Computed values

Within r²SCAN, HfS3Tl2 (P2_1/m, #11) is found to have an incompressibility of 28 GPa.